Computed values

We ran PBEsol on HSE06 geometries on a complex of a magnesium-on-silicon substitution and an oxygen-on-carbon substitution in 4H-silicon carbide (P6₃mc, hexagonal) (4H polytype, charge -1, spin 1/2, on the hexagonal site of C and the quasi-cubic site of Si, about Cs symmetry, nucleus: Si with 4 C at 1.88 to 1.90 Å, 2.72 Å from the atom with the most spin, mean of 2 alike) (remark: the isotropic part lacks core polarization) and found that its isotropic ²⁹Si hyperfine parameter A_iso is -34.5 MHz and its A_dip(²⁹Si) (A∥ = A_iso + 2A_dip) is -1.30 MHz.

We ran PBEsol on HSE06 geometries on a complex of gallium on a lattice site and a nickel interstitial defect in diamond cubic silicon (Fd3̄m, cubic) (charge 0, spin 1/2, about Cs symmetry, nucleus: Si with 1 Ni at 2.33 Å, 3 Si at 2.34 to 2.37 Å and 1 Ga at 2.55 Å, 2.33 Å from the atom with the most spin, mean of 2 alike) (remark: the isotropic part lacks core polarization) and found that its isotropic ²⁹Si hyperfine parameter A_iso is -5.80 MHz and its A_dip(²⁹Si) (A∥ = A_iso + 2A_dip) is -8.37 MHz.

When a silver-on-silicon substitution in zinc-blende SiGe (F4̄3m, cubic) (an ordered alloy, charge -2, spin 1/2, about C1 symmetry, nucleus: Si with 4 Ge at 2.39 to 2.41 Å, 2.39 Å from the atom with the most spin) is calculated with HSE06 hybrid DFT (remark: the isotropic part lacks core polarization), the isotropic ²⁹Si hyperfine parameter A_iso is -11.4 MHz and the A_dip(²⁹Si) (A∥ = A_iso + 2A_dip) is -3.14 MHz.

When a complex of a carbon-on-silicon substitution and a lithium interstitial defect in low quartz (silicon dioxide) (charge 0, spin 1/2, about C1 symmetry, nucleus: Si with 4 O at 1.61 to 1.64 Å, 2.66 Å from the atom with the most spin) is calculated with PBEsol on HSE06 geometries (remark: the isotropic part lacks core polarization), the isotropic ²⁹Si hyperfine parameter A_iso is -14.1 MHz and the A_dip(²⁹Si) (A∥ = A_iso + 2A_dip) is -2.06 MHz.

When a technetium-on-silicon substitution in β-silicon nitride (charge +2, spin 1/2, about Cs symmetry, nucleus: Si with 4 N at 1.71 to 1.78 Å, 3.02 Å from the atom with the most spin, mean of 2 alike) is calculated with DD-PBE0 on HSE06 geometries (remark: the isotropic part lacks core polarization), the isotropic ²⁹Si hyperfine parameter A_iso is -16.3 MHz and the A_dip(²⁹Si) (A∥ = A_iso + 2A_dip) is -2.09 MHz.

When Al on Si's site in ZrSiO4 (I41/amd) (charge 0, spin 1/2, about Cs symmetry, nucleus: Si with 4 O at 1.62 to 1.63 Å, 3.55 Å from the atom with the most spin, mean of 2 alike) is calculated with PBEsol on HSE06 geometries (remark: a lower, rearranged state exists; the isotropic part lacks core polarization), the isotropic ²⁹Si hyperfine parameter A_iso is 1.86 MHz and the A_dip(²⁹Si) (A∥ = A_iso + 2A_dip) is -0.17 MHz.

We ran DD-PBE0 on HSE06 geometries on a complex of a titanium-on-hafnium substitution and a vacant hafnium site in hafnon (hafnium orthosilicate) (charge -1, spin 1/2, about C1 symmetry, nucleus: Si with 4 O at 1.58 to 1.66 Å, 3.21 Å from the atom with the most spin) (remark: this charge is never the stable one; the isotropic part lacks core polarization) and found that its isotropic ²⁹Si hyperfine parameter A_iso is 1.01 MHz and its A_dip(²⁹Si) (A∥ = A_iso + 2A_dip) is -0.37 MHz.